DFT results

When the La–W complex (La$_\text{Hf}$–W$_\text{Hf}$) in m-HfO$_{2}$ (charge 0, spin 1/2, about C1 symmetry, nucleus: O with 3 Hf at 2.09 to 2.39 Å, 1 W at 2.17 Å and 1 O at 2.32 Å, 2.17 Å from the atom with the most spin) is calculated with PBEsol on HSE06 geometries, the isotropic ¹⁷O hyperfine coupling a is -0.07 MHz, the axial ¹⁷O hyperfine coupling b (A∥ = a + 2b) is -3.01 MHz and the net spin on the atom (in its Voronoi cell) is 0.028 electrons.